When the Si_Al defect in In2CrAlO6 (R3, rhombohedral) (1/4 substitution) is calculated with DFT-HSE06 (remark: doubtful: the moment doesn't fit the electron count, so bands are partly filled on this k-mesh), the calculated largest spacing between adjacent energy levels near the Fermi level is 3.002 eV, the calculated ε(lowest unoccupied) − ε(highest occupied) is 0.000 eV, the total magnetic moment per cell is 12.75 Bohr magnetons and the largest local spin magnetic moment μ_spin is 3.060 Bohr magnetons.
We ran DFT-PBEsol on the (100) surface of SrCa4Ag2 (P21/m, monoclinic) (film thickness 7.7 Å) and found that its surface energy is 0.61 J m⁻².
When Ti2Ni (Cmcm, orthorhombic) is calculated with DFT-r2SCAN, the unit cell dimension a is 4.932 Å, the length of lattice vector b is 8.609 Å, the cell length c is 8.313 Å, the ρ is 5.812 g cm⁻³, the avg. NN distance rNN is 2.485 Å and the minimum interatomic distance is 2.336 Å.
We ran r²SCAN+D4 on Li2CdSiS4 (I-4, tetragonal) and found that its hole eff. mass (directional harmonic avg.) is 1.442 m_0.
We ran DFT-PBEsol on a thin (10-11)-oriented layer of Na2Li2PbSb2 (thickness ≈ 8 Å, indices referred to the ordered cell, In substituted for the outermost Li) and found that its electron affinity is 3.67 eV.
When the (100) surface of indium orthotantalate (Cmmm, orthorhombic) (film thickness 16.9 Å) is calculated with MACE-MPA-0 (machine-learned potential), the surface energy is 1.73 J m⁻².
We ran LAK on the (110) surface of Ti2Pt2GaSb (I-42d, tetragonal) (film thickness 10.7 Å) (remark: doubtful: it includes the strain energy of another functional's geometry) and found that its surface energy is 1.63 J m⁻².
We ran DFT-r2SCAN on the (110) surface of SrLaAuGe (F-43m, cubic) (film thickness 5.3 Å) and found that its electron affinity is 2.50 eV.
We ran DFT-HSE06 on Br substituting for S (site 3 of 5) in MgZn7S5Se3 (Cm) (1 in 10) and found that its calculated largest spacing between adjacent energy levels near the Fermi level is 2.756 eV and its calculated ε(lowest unoccupied) − ε(highest occupied) is 0.000 eV.
We ran DFT (LDA) on the Mg_Mn defect (site 2 of 2) in CaMn2SnO6 (R3, rhombohedral) (1/8 substitution) and found that its calculated largest spacing between adjacent energy levels near the Fermi level is 0.510 eV and its calculated ε(lowest unoccupied) − ε(highest occupied) is 0.510 eV.
We ran optB88-vdW on V4C3 (Cmmm, orthorhombic) and found that its average DOS within approximately ±0.4 eV of the Fermi level is 0.609 states/eV per atom.
When the (100) surface of MgZn2Te3 (I-4m2) (10.9 Å film) is calculated with MACE-MPA-0+D3(BJ) (machine-learned potential), the surface energy is 0.42 J m⁻².
We ran DFT-PBEsol on the (110) surface of FeCo2Ni2 (I4mm, tetragonal) (film thickness 3.5 Å) and found that its calculated band gap is 0.00 eV.
As measured, undoped Ga2S3 (Cc) has a band gap of 3.2 eV. When the Ge_S defect (site 1 of 3) in monoclinic digallium trisulfide (Cc, monoclinic) (1/24 substitution) is calculated with DFT (LDA), the calculated largest spacing between adjacent energy levels near the Fermi level is 0.667 eV and the calculated ε(lowest unoccupied) − ε(highest occupied) is 0.488 eV.
When Zr6RuTeSe (P-6, hexagonal) is calculated with AM05, the average volume per atom is 20.1 Å3/atom.
When Ti6N2O (P-31m, trigonal) is calculated with DFT-r2SCAN, the formation enthalpy is -1.63 eV/atom.